DFT results

At the a mean-field microkinetic model on r2SCAN+rVV10//rev-vdW-DF2 (worse than guessing on published processes) level, thermal ALD of Ru on Ru(0001) from Ru(CH3)Cp(CO)2, then CH3CH(CH3)OH (doses: 10 Pa for 2 s then 100 Pa for 10 s, with 5 s purges) (remark: this model missed its lab check; the model has no sink for the precursor's carbon, so any that stays limits growth; no growth of Ru, with solid C favoured; that may be false, as this functional puts deposition too far uphill) shows a net Ru growth per cycle (100 °C) of 0.00 atoms/nm², a net Ru growth per cycle (200 °C) of 0.00 atoms/nm², a net Ru growth per cycle (300 °C) of 0.00 atoms/nm² and a net Ru growth per cycle (400 °C) of 0.00 atoms/nm².